Calculated properties

PBE+U run on scheelite strontium tungstate finished: maximum phonon frequency at Γ with the non-analytical term correction = 897 cm^-1
r2SCAN+rVV10 run on zircon lutetium orthovanadate finished: maximum phonon frequency at Γ with the non-analytical term correction = 978 cm^-1
SCAN run on 1T-titanium diselenide in P-3m1 (remark: the same as without the splitting, since it is a metal in SCAN) finished: maximum phonon frequency at Γ with the non-analytical term correction = 299 cm^-1
BLYP run on spinel zinc gallate finished: maximum phonon frequency at Γ with the non-analytical term correction = 644 cm^-1
BLYP run on orthorhombic PdSe2 in Pbca (remark: it relaxed far from the starting structure) finished: maximum phonon frequency at Γ with the non-analytical term correction = 238 cm^-1
GGA-PBE run on zircon-type erbium phosphate finished: maximum phonon frequency at Γ with the non-analytical term correction = 1141 cm^-1
HSEsol run on fluorite europium(II) fluoride finished: maximum phonon frequency at Γ with the non-analytical term correction = 354 cm^-1, ωLO(Γ) = 354 cm^-1; vs expt.: zone-centre LO phonon = 347 cm⁻¹ (fluorite, 298 K)
LDA run on Cs2SnI6 in Fm-3m (remark: the same as without the splitting, since it is a metal in LDA) finished: maximum phonon frequency at Γ with the non-analytical term correction = 162 cm^-1
RPBE run on cubic STO finished: maximum phonon frequency at Γ with the non-analytical term correction = 703 cm^-1
PBEsol, harmonic, on the crystal relaxed again in that run on pyrophanite (manganese titanate) finished: maximum phonon frequency at Γ with the non-analytical term correction = 654 cm^-1
r2SCAN+D4 run on 1T-zirconium disulfide in P-3m1 finished: maximum phonon frequency at Γ with the non-analytical term correction = 349 cm^-1
RPBE run on cesium hexafluorohafnate in P-3m1 finished: maximum phonon frequency at Γ with the non-analytical term correction = 539 cm^-1
OFR2 run on rock-salt silver(I) fluoride in Fm-3m (remark: the same as without the splitting, since it is a metal in OFR2) finished: maximum phonon frequency at Γ with the non-analytical term correction = 193 cm^-1; vs expt.: zone-centre LO phonon = 320 cm⁻¹ (NaCl structure)
r2SCAN+rVV10 run on 3R-copper indium oxide finished: maximum phonon frequency at Γ with the non-analytical term correction = 724 cm^-1
r²SCAN run on SrBi2Nb2O9 in Cmc21 finished: maximum phonon frequency at Γ with the non-analytical term correction = 885 cm^-1
r2SCAN+D3 run on 3R-cuprous ferrite (remark: with HSE06's ε∞) finished: maximum phonon frequency at Γ with the non-analytical term correction = 714 cm^-1
PBE0 run on wurtzite GaN in P63mc finished: maximum phonon frequency at Γ with the non-analytical term correction = 755 cm^-1; vs expt.: zone-centre LO phonon = 735 cm⁻¹ (wurtzite, 298 K)
r2SCAN+D3 run on cubic perovskite rubidium cobalt fluoride (remark: with PBEsol+U's ε∞) finished: maximum phonon frequency at Γ with the non-analytical term correction = 475 cm^-1
r2SCAN+U run on YBCO (Ba2YCu3O7) (remark: the same as without the splitting, since it is a metal in r²SCAN+U) finished: maximum phonon frequency at Γ with the non-analytical term correction = 584 cm^-1
r2SCAN+D3 run on xenotime YPO4 in I41/amd finished: maximum phonon frequency at Γ with the non-analytical term correction = 1191 cm^-1
HSE06 run on rock-salt europium selenide finished: maximum phonon frequency at Γ with the non-analytical term correction = 175 cm^-1, ωLO(Γ) = 175 cm^-1; vs expt.: zone-centre LO phonon = 176 cm⁻¹ (cubic, 4.2 K, Raman scattering)
BLYP run on AlTi4N3 in P6_3/mmc (remark: the same as without the splitting, since it is a metal in BLYP) finished: maximum phonon frequency at Γ with the non-analytical term correction = 569 cm^-1
B3LYP run on chalcopyrite cadmium silicon phosphide finished: maximum phonon frequency at Γ with the non-analytical term correction = 490 cm^-1
r2SCAN+rVV10 run on zirconium trisulfide in P2_1/m finished: maximum phonon frequency at Γ with the non-analytical term correction = 537 cm^-1
r2SCAN+D3 run on terbium phosphate in I4_1/amd finished: maximum phonon frequency at Γ with the non-analytical term correction = 1189 cm^-1
revPBE run on rock-salt CoO in Fm-3m (remark: the same as without the splitting, since it is a metal in revPBE) finished: maximum phonon frequency at Γ with the non-analytical term correction = 340 cm^-1; vs expt.: zone-centre LO phonon = 542 cm⁻¹ (NaCl structure)
revPBE run on rock-salt barium oxide finished: maximum phonon frequency at Γ with the non-analytical term correction = 376 cm^-1, ωLO(Γ) = 376 cm^-1; vs expt.: zone-centre LO phonon = 440 cm⁻¹
PBE+D3 run on perovskite terbium manganite finished: maximum phonon frequency at Γ with the non-analytical term correction = 666 cm^-1
vdW-DF3-opt2 run on Ti3GeC2 MAX phase (remark: the same as without the splitting, since it is a metal in vdW-DF3-opt2) finished: maximum phonon frequency at Γ with the non-analytical term correction = 669 cm^-1
PBE0 run on perovskite YTiO3 in Pnma finished: maximum phonon frequency at Γ with the non-analytical term correction = 697 cm^-1
AM05 run on diamond cubic silicon (remark: the same as without the splitting, since it has no polar mode) finished: maximum phonon frequency at Γ with the non-analytical term correction = 509 cm^-1; vs expt.: zone-centre LO phonon = 15.53 THz (diamond)
r2SCAN+D3 run on cubic calcium fluoride finished: maximum phonon frequency at Γ with the non-analytical term correction = 481 cm^-1, ωLO(Γ) = 481 cm^-1; vs expt.: zone-centre LO phonon = 460 cm⁻¹